1. uncovered (110) face of tungsten, band of the antisymmetric N-C stretch of CH3 bonded to N (mixed with the rock of CH3 bonded to N; the higher in wavenumber of 2 such; one mode per cell) at the reacting site after the step SiMe3(NMe2) → SiMe3* + NMe2*, 1.1 nm² per periodic cell: PBEsol (remark: the product may have lower forms) mean length of the stretching bonds 1.467 Å
2. Ni segregant at the Ta-terminated Rh(111)/WC-type TaN(0001) coincidence interface, one solute atom per 1.00 nm², with TaN strained 1.5% and 1.5% to fit a 16:13 surface-cell match at 13.9° rotation: r2SCAN (remark: not checked against measurements; an idealized interface, with no sites tried inside the TaN) segregation energy from a substitutional site in bulk Rh (negative if bound) (most stable site) -0.19 eV
3. Zn4SeS3 in P-43m, substitutional Na on the Zn site (Na_{Zn}), alloy with ordered site occupancies: r2SCAN distance from the Na atom to its nearest neighbour, S (charge 0) 2.55 Å, displacement of the Na atom from the lattice site (charge 0) 0.05 Å
4. interstitial H near SiO2 on the (0001)/(000-1) faces of 4H-SiC, model 3, d = 2.0 Å into a-SiO2, interface 2 (4H-SiC C face, (000-1)), 1C bonded at charge +1, 1C bonded at charge -1: HISS (remark: one site in one model; a metastable level in HSE06; includes a wider rearrangement of the stack; its rebonding leaves an atom further out short of a bond; the H stays a proton, with its electrons on the stack's own atoms; its depth differs with its charge; the same calculation in HSE06 missed its lab check) transition level above valence band of 4H-SiC (+1/0) 1.83 eV, transition level above valence band of 4H-SiC (0/-1) 0.76 eV